Computed values

r2SCAN50 predicts that tetragonal zircon bismuth vanadate [No. 141] (+3% [001] uniaxial strain) has a computed minimum direct energy gap of 6.599 eV.
hybrid DFT (HSE06) gives ordered In0.5Al0.5Se [No. 9] a computed minimum direct energy gap of 1.276 eV.
DFT (r2SCAN) predicts that YAlN2 [No. 156] (-1.5% [1-100] uniaxial strain) has a cell volume per atom of 14.2 Å³/atom.
DFT (r2SCAN) predicts that Ag3NbS2TeSe [No. 8] (ε_biax = -2% in the (001) plane) has an ε(0) of 6.0.
DFT-PBEsol predicts that BeAg2TiSe4 [No. 82] has a cell volume per atom of 22.5 Å³/atom.
MS-B86bl gives PdB3 [P-6m2] a cell volume per atom of 8.7 Å³/atom.
MACE-MPA-0 (machine-learned potential) gives Ba2Lu2O5 [No. 123] a C11 of 139.1 GPa, a C12 of 149.8 GPa, a C13 of 57.91 GPa, a C33 of 127.7 GPa and a C44 of 40.54 GPa.
rev-vdW-DF2 predicts that BaAg2Si2 [I4/mmm] has a softest optical mode frequency at q = 0 (negative if unstable) of 69.67 cm-1.
HSE12 predicts that CaZrCo2 [P4/mmm] (remark: doubtful) has a softest optical mode frequency at q = 0 (negative if unstable) of 114.1 cm-1.
WC predicts that BaLaZn2Sb2 [No. 164] has a density of electronic states g(E) within roughly 0.2 eV on either side of the Fermi level of 0.599 states/eV per atom.
DFT-PBEsol gives TiRuZnSn [No. 119] a cell volume per atom of 15.6 Å³/atom.
DFT (r2SCAN) predicts that Be2CdSSe2 [No. 36] (lattice parameters set to Be2ZnSSe2 values) has a softest optical mode frequency at q = 0 (negative if unstable) of 60.96 cm-1.